Calculated properties

We ran r²SCAN on ZnTe:P (F-43m, [P] = 1.1×10²¹ cm⁻³, 6.25% of the Te sublattice) (periodically arranged neutral impurities, cell dimensions from r2SCAN+rVV10 for the undoped crystal, no spin-orbit interaction) (remark: not checked against measurements) and found that its Fermi level below the valence band edge (undoped host with as many holes in rigid bands) is 0.252 eV and its density of states at the Fermi level (undoped host with as many holes in rigid bands) is 7e+21 per eV per cm³.
We ran HSE06 on r²SCAN geometries on Si-doped GaP (F-43m, 7.7×10²⁰ cm⁻³, 3.12% of P sites substituted) (periodic neutral impurities, r2SCAN lattice of the undoped host, spin-orbit coupling neglected) (remark: not checked against measurements) and found that its Fermi level below the valence band edge (undoped host with as many holes in jellium) is 0.223 eV.
We ran HSE06 on r²SCAN geometries on BAs (F-43m) with Mg on 6.25% of the B sites (2.3×10²¹ cm⁻³) (periodic array of neutral dopants, at the undoped r2SCAN lattice, no spin-orbit coupling) (remark: not checked against measurements) and found that its Fermi level below the valence band edge (undoped host with as many holes in jellium) is 0.612 eV.
We ran r²SCAN on Si3Ge (P-4m2) at a substitutional Tl doping level of 1.5×10²¹/cm³ (4.17% of Si positions) (ordered alloy host, neutral dopants in a periodic supercell, site with 2 Si and 2 Ge neighbors, lattice fixed at undoped r2SCAN values, C_2v site, without spin-orbit coupling) (remark: not checked against measurements; another form is close in energy, and other methods may prefer it) and found that its Fermi level below the valence band edge (undoped host with as many holes in jellium) is 0.428 eV.
We ran LAK on r²SCAN geometries on beryllium-doped cubic BN (space group F-43m), 6.25% B-site substitution, 5.3×10²¹ cm⁻³ (periodic neutral impurities, r2SCAN lattice of the undoped host, spin-orbit coupling neglected) (remark: not checked against measurements) and found that its Fermi level below the valence band edge (undoped host with as many holes in rigid bands) is 0.515 eV and its density of states at the Fermi level (undoped host with as many holes in rigid bands) is 1.6e+22 per eV per cm³.
We ran LAK on r²SCAN geometries on As-doped CdTe (F-43m, 9.0×10²⁰ cm⁻³, 6.25% of Te sites substituted) (periodically arranged neutral impurities, cell dimensions from r2SCAN+rVV10 for the undoped crystal, no spin-orbit interaction) (remark: not checked against measurements) and found that its Fermi level below the valence band edge (undoped host with as many holes in rigid bands) is 0.197 eV and its density of states at the Fermi level (undoped host with as many holes in rigid bands) is 7.2e+21 per eV per cm³.
We ran HSE06 on r²SCAN geometries on AlP (F-43m) with Zn on 6.25% of the Al sites (1.5×10²¹ cm⁻³) (periodic array of neutral dopants, at the undoped r2SCAN lattice, no spin-orbit coupling) (remark: not checked against measurements) and found that its Fermi level below the valence band edge is 0.186 eV and its Fermi level below the conduction band edge is 2.395 eV.
We ran HSE06 on r²SCAN geometries on AlSb:Zn (F-43m, [Zn] = 1.1×10²¹ cm⁻³, 6.25% of the Al sublattice) (periodically arranged neutral impurities, cell dimensions from r2SCAN+rVV10 for the undoped crystal, no spin-orbit interaction) (remark: not checked against measurements) and found that its Fermi level below the valence band edge (undoped host with as many holes in rigid bands) is 0.277 eV and its density of states at the Fermi level (undoped host with as many holes in rigid bands) is 6.1e+21 per eV per cm³.
When Si3Ge (P-4m2) with In on 0.521% of the Si sites (1.9×10²⁰ cm⁻³) (ordered alloy, periodic array of neutral dopants, site beside 2 Si and 2 Ge, at the undoped r2SCAN lattice, site symmetry mm2, no spin-orbit coupling) is calculated with TASK on r²SCAN geometries (remark: not checked against measurements; another form is close in energy, and other methods may prefer it), the Fermi level below the valence band edge (undoped host with as many holes in rigid bands) is 0.138 eV and the density of states at the Fermi level (undoped host with as many holes in rigid bands) is 2.3e+21 per eV per cm³.
We ran TASK on r²SCAN geometries on N-doped ZnTe (F-43m, 2.8×10²⁰ cm⁻³, 1.56% of Te sites substituted) (periodically arranged neutral impurities, cell dimensions from r2SCAN+rVV10 for the undoped crystal, no spin-orbit interaction) (remark: not checked against measurements) and found that its Fermi level below the valence band edge (undoped host with as many holes in jellium) is 0.104 eV.
We ran LAK on r²SCAN geometries on Zn-doped GaP (F-43m, 7.7×10²⁰ cm⁻³, 3.12% of Ga sites substituted) (periodic neutral impurities, r2SCAN lattice of the undoped host, spin-orbit coupling neglected) (remark: not checked against measurements) and found that its Fermi level below the valence band edge is 0.198 eV and its Fermi level below the conduction band edge is 2.410 eV.
When 2H-MoTe2 (P63/mmc) with Sb on 1% of the Te sites (2.6×10²⁰ cm⁻³) (bulk layered crystal, periodic array of neutral dopants, at the undoped r2SCAN+rVV10 lattice, no spin-orbit coupling) is calculated with r²SCAN on r²SCAN+rVV10 geometries (remark: not checked against measurements), the Fermi level below the valence band edge (undoped host with as many holes in rigid bands) is 0.097 eV and the density of states at the Fermi level (undoped host with as many holes in rigid bands) is 5.3e+21 per eV per cm³.